First-principles data

crystal  symmetry  theory  cell volume per atom [Å^3/atom]
WRu₃  R3̄m, #166  PET-OMAD-S (machine-learned potential)  14.2